{"compound": "ordered ZnSe₀.₂Te₀.₈", "space_group": "#160", "system": "mercury-on-zinc substitution (site 1 of 5), 1 in every 20 substituted", "method": "r2SCAN+D3(BJ)-ATM", "substitution energy E_sub [eV]": 0.92}
{"compound": "D022 VNi₃(100)", "space_group": "#139", "system": "3.5 Å thick", "method": "WC", "computed band-gap energy [eV]": 0.00}
{"compound": "SrCdSbF", "space_group": "P4/nmm", "method": "PET-MAD-S 1.6 (machine-learned potential)", "E_form [eV atom⁻¹]": -1.98}
{"compound": "B2 ruthenium aluminide", "system": "neutral ruthenium vacancy, supercell of 32 atoms, under aluminum-rich conditions", "method": "GGA-PBE", "remark": "doubtful: it includes the strain energy of another functional's geometry", "formation energy [eV]": 0.25}
{"compound": "GeSi₂", "space_group": "#156", "method": "LDA", "a [Å]": 3.854, "lattice parameter c [Å]": 19.13}
{"compound": "ordered Zn₀.₅Cd₀.₅Te", "space_group": "#6", "method": "GGA-PBEsol", "remark": "doubtful", "static dielectric constant ε0": 12.1}
{"compound": "SnBiSbTe₄", "system": "free-standing 2D crystal", "method": "HSE", "computed widest gap in the density of states around EF [eV]": 0.930, "computed electronic gap between occupied and empty levels [eV]": 0.930}
{"compound": "In₂Ga₄N₃As₃", "space_group": "#8", "system": "sulfur-on-arsenic substitution (4-fold site), 11.1% S doping", "method": "r²SCAN", "computed electronic gap between occupied and empty levels [eV]": 0.000}
{"compound": "Pb2Si2GeC3", "space_group": "Fmm2", "method": "GGA-PBEsol", "E_form [eV atom⁻¹]": 0.75}
{"compound": "RbTl₂Bi", "space_group": "#139", "system": "neutral thallium vacancy, referenced to the elemental phases, 32 atoms per supercell, biaxial ε∥ = -0.8% in (001)", "method": "GGA-PBEsol", "formation energy [eV]": 0.32}
{"compound": "GeSb₂Se₄", "space_group": "#160", "system": "gallium-on-germanium substitution, 1 in every 4 substituted", "method": "rVV10", "a [Å]": 4.098, "lattice parameter c [Å]": 39.68, "avg. dopant–NN distance (3 neighbors) [Å]": 2.465, "atomic volume change ΔΩ/Ω0 [%]": 0.970}
{"compound": "alpha-boron", "system": "neutral vacancy (6-fold site), 48-atom supercell, elemental reference states", "method": "r²SCAN", "formation energy [eV]": 4.58}